metathesis reaction GeH<sub>4</sub> + Zn(C<sub>2</sub>H<sub>5</sub>)<sub>2</sub> → GeH<sub>3</sub>CH<sub>2</sub>CH<sub>3</sub> + ZnH(C<sub>2</sub>H<sub>5</sub>) in the gas phase by CCSD(T)//ωB97X-D3(BJ) (remark: not checked against measurements; its basis overbinds saddles with such heavy atoms, so the barrier is probably too low) → activation enthalpy at 298 K (from separated reactants, singlet path) 147.3 kJ/mol
free pair of neutral iodine and gold atoms, lowest state found, positive when the dipole vector (− to +) points toward Au by scalar-relativistic r2SCAN → dipole moment (0.9 Å apart) -1.98 D, dipole moment (1 Å apart) -1.87 D, dipole moment (1.1 Å apart) -1.37 D, dipole moment (1.2 Å apart) -0.31 D, dipole moment (1.3 Å apart) 0.54 D, dipole moment (1.4 Å apart) 1.12 D
Mg-substituted polar orthorhombic Hf<sub>0.5</sub>Zr<sub>0.5</sub>O<sub>2</sub> with Mg on 3.12% of cation sites and 1.56% of the O sites vacant to compensate it, (111) film, 0% biaxial strain, Zr<sub>16</sub>Hf<sub>15</sub>MgO<sub>63</sub> SQS cell, single domain, axis 1 = long axis, axis 3 ∥ P (fluorite reference) by r²SCAN (remark: not checked against measurements) → elastic constant C44 84 GPa, elastic constant C55 78 GPa, elastic constant C66 117 GPa
an O vacancy with added F near the interface of amorphous Al2O3 on amorphous InGaZnO4, 5.1 Å into the amorphous Al2O3 from interface 2 by r²SCAN (remark: one site in one model; includes a wider rearrangement of the stack; a lower structure may be missing; not checked against measurements) → passivation reaction energy (negative if exothermic) exchanging atoms with F2 molecules (Fermi level at mid-gap of amorphous InGaZnO4) -2.77 eV, passivation reaction energy (negative if exothermic) from HF, releasing 1/2 H2 (Fermi level at mid-gap of amorphous InGaZnO4) 0.05 eV
one Ir atom filling a single Ru vacancy 1.3 Å beneath the Al-terminated (100) facet of RuAl by rev-vdW-DF2 (remark: this method missed its lab check on pure metals; reference state: run without spin, though it may be magnetic) → segregation energy (from the like site 4.3 Å deep, negative if this site is favored) 0.23 eV
the gas-phase dissociative electron attachment e⁻ + W(CO)5(NCMe) → W(CO)4(NCMe)⁻ + CO, NCMe: acetonitrile by ωB97M-V//ωB97X-D3(BJ) (remark: not checked against measurements) → thermochemical threshold energy at 0 K 0.61 eV
a free-standing (011) film of 8 cation layers cut from monoclinic (P21/c) ZrO2, with 1 HCl taken up on each face per 38 Å² cell by r2SCAN on r2SCAN+rVV10 geometries (remark: not checked against measurements; sensitive to the arrangement of H) → magnitude of the difference between its faces' vacuum levels 0.00 eV
cubic platinum [Fm-3m], Cl–vacancy complex, nearest neighbors of Cl: 9 Pt by r²SCAN (remark: not checked against measurements; run without spin, though r2SCAN would give the crystal moments; the small cell strains the interstitial, raising its energy) → binding energy of interstitial Cl to the vacancy (positive if they attract, without zero-point energy) 3.25 eV, binding energy of interstitial Cl to the vacancy (positive if they attract, with zero-point energy) 3.29 eV
gas-phase reaction SbH2Me → SbH + CH4 by transition-state theory on ωB97M-V//PBE0-D3(BJ) (remark: not checked against measurements; the products need a change of spin) → log10 of the high-pressure rate constant in s⁻¹ (200 °C) -7.2, log10 of the high-pressure rate constant in s⁻¹ (300 °C) -3.6, log10 of the high-pressure rate constant in s⁻¹ (400 °C) -1.0
e + SnCl<sub>3</sub>(NSi<sub>2</sub>H<sub>6</sub>) → NSi<sub>2</sub>H<sub>6</sub> + SnCl<sub>3</sub>+ + 2e (dissociative ionization, gas phase) by B2GP-PLYP-D3(BJ)//ωB97X-D3(BJ) (remark: not checked against measurements) → thermochemical threshold energy at 0 K 12.13 eV
an O vacancy holding two H in amorphous InGaZnO4 (cooled at 270 K/ps), mean over sites by HSE (remark: a learned potential made the glass; not checked against measurements) → lowest single-hop barrier (charge 0, H moves among the metals) 0.92 eV, lowest single-hop barrier (charge 0, from two H on metals to one H on metal and a hydroxyl) 1.33 eV
gaseous GeH3(NHtBu) by PBE0-D3(BJ) → shortest Ge-H distance (centre to ligand) 1.527 Å, longest Ge-H distance (centre to ligand) 1.539 Å, Ge-N distance (centre to ligand) 1.835 Å, intrinsic atomic orbital charge on the central Ge 0.61 e, Bader charge on the central Ge 1.60 e
Si(110) covered with hydrogen except at the reacting site, band of the Si-H stretch of SiH bonded to Si (one mode per cell) at the reacting site after the step SiH2Cl* → SiH* + HCl(g) (at two bonded surface atoms (Si-SiH2Cl and Si-H)), supercell cross-section 1.3 nm² by GGA-PBEsol (remark: the product may have lower forms) → harmonic wavenumber 1936 cm-1
CuAl2 [I4/mcm], Ag on Al's site by RPBE + defect scattering theory (remark: not checked against measurements) → residual resistivity in the dilute limit (averaged over directions) 3.46 μΩ cm per at.%
an isolated pair of neutral Ca and Sr atoms, lowest electronic state found, relative to the separate atoms by scalar-relativistic ωB97M-V (remark: not checked against measurements) → interaction energy (0.25 Å apart) 8219.2 eV, interaction energy (0.3 Å apart) 5397.3 eV, interaction energy (0.35 Å apart) 3762.9 eV, interaction energy (0.4 Å apart) 2637.8 eV, interaction energy (0.45 Å apart) 1867.6 eV, interaction energy (0.5 Å apart) 1365.4 eV
the aqueous cleavage of the Si-H bond of Si(OSiH3)2(SiH3)-H (a cluster model of silicon's native oxide) by water, 3 further explicit waters, in pure water, associative path by PBE0-D3(BJ)/SMD//B3LYP-D4 (remark: this method missed its lab check) → Gibbs energy barrier at 25 °C (largest rise from the reactants or any minimum reached first) 86.7 kJ/mol, log10 of the Eyring rate per bond in s⁻¹ (25 °C, in pure water) -2.4